Simulation summary

In experiments on CoSi2 (Fm-3m), the density is 4.96 g/cm³ (X-ray) and the cohesive energy is 341.1 kcal/mol, or 4.931 eV per atom (latent heat of sublimation). When fluorite-type CoSi2 (space group Fm-3m) is calculated with DFT-PBE, the density is 4.97 g/cm³, the energy above competing phases is -65 meV/atom, the cohesive energy is 5.18 eV/atom and the states at Fermi level is 0.35 per eV per atom. When Rb3K7S5 (space group C2) (metal: K, role: anode, start: crystal) is calculated with DFT-r2SCAN (remark: the crystal is unstable), the mean voltage with K down to 0.05 V is 0.10 V. When Sr3CaSn2 (space group P42/mcm) is calculated with DFT-r2SCAN, the formation energy is -0.73 eV per atom. We ran DFT-r2SCAN on Pa2Ru3Si (space group R-3m) and found that its density is 12.87 g/cm³, its energy above competing phases is -10 meV/atom, its cohesive energy is 6.73 eV/atom and its states at Fermi level is 0.98 per eV per atom. We ran DFT-r2SCAN on Sr2Ir3Be (space group P63/mmc) and found that its formation energy is -0.20 eV per atom. We ran DFT-r2SCAN on CsCd4As3 (space group P4/mmm) and found that its density is 5.97 g/cm³ and its energy above competing phases is -18 meV/atom. We ran DFT-r2SCAN on LiCaC2N (space group C2/m) and found that its volume is 12.5 Å³ per atom. We ran DFT-PBE on LaCrN2 (space group P4/mmm) and found that its energy above competing phases is 23 meV/atom. When LiTaMoO6 (space group P-421m) is calculated with DFT-r2SCAN, the mean linear thermal expansion at 300 K in the full quasi-harmonic approximation by r2SCAN is 7.1 10⁻⁶/K and the share of the other modes' expansion at 300 K that stiffening modes cancel, by r2SCAN is 3 %. In the lab, KVO3 (orthorhombic, Pbcm) shows a formation enthalpy of -1170 kJ/mol. We ran r2SCAN+U on KVO3 (space group C2/c) and found that its formation energy is -2.42 eV per atom. We ran r2SCAN+D4 on GaSeI (space group Pca21) and found that its net magnetic moment is 0.00 μB per atom. When lambda-MnO2 (element: Na) is calculated with the filling of voids (a learned potential's choice of filling), the Na atoms taken up per formula unit is 0.5.